Simulation summary

According to DFT-r2SCAN, Zr<sub>4</sub>Mg<sub>5</sub> (I4/mmm, #139) has a DOS within ~0.4 eV of E<sub>F</sub> of 0.741 states/eV per atom, an isotropic shear modulus μ (Hill approximation) of 34.96 GPa, a Young's modulus (Voigt–Reuss–Hill average) of 88.10 GPa, a single-crystal elastic constant C11 of 115.3 GPa, a single-crystal elastic constant C12 of 12.38 GPa and a single-crystal elastic constant C13 of 54.11 GPa.
According to OFR2, Pd<sub>4</sub>Co<sub>7</sub>Fe (P3m1, #156) has a DOS within ~0.4 eV of E<sub>F</sub> of 0.894 states/eV per atom, a spin polarisation near the Fermi level of -59.78 % and a maximum spin magnetic moment on a single atom of 2.659 Bohr magnetons.